At the PBE0-D3(BJ)//ωB97X-D3(BJ) level, the gas-phase dissociative ionization e⁻ + GeHMe → GeMe⁺ + H + 2 e⁻ (remark: not checked against measurements) shows an E$_{th}$ (thermochemical, 0 K) of 9.80 eV.

At the B2GP-PLYP-D3(BJ)//ωB97X-D3(BJ) level, electron-impact production of I⁺ from gaseous TaI with neutral Ta and 2 free electrons in the final state (remark: not checked against measurements; includes a large, rough spin-orbit shift; a ground state's spin is unsure; an atom's spin-orbit lowering may be too small) shows an E$_{th}$ (thermochemical, 0 K) of 12.76 eV.